TmBiO3 (space group R-3) by HSE06 (remark: 4f levels left out) → calculated band gap 4.29 eV
intermetallic Hf₂CuAl₃ (space group #166) by r2SCAN → largest atomic moment 0.18 μB, magnetisation 0.07 T, size of the spin polarisation at Fermi level 17 %, lead of parallel spins over the best other order 3 meV per magnetic atom